[SOGGA] TiReSeTe₃ [P3m1]: density of states within about 0.2 eV of the Fermi energy = 0.635 states/eV per atom
[r2SCAN] AgSbSe₃ [Cmcm]: density of states within about 0.2 eV of the Fermi energy = 0.135 states/eV per atom
[PBEsol] Tl₄SbBi₃ [P4̄3m]: density of states within about 0.2 eV of the Fermi energy = 0.187 states/eV per atom
[r2SCAN] ZrNbBi [I4/mmm]: density of states within about 0.2 eV of the Fermi energy = 0.540 states/eV per atom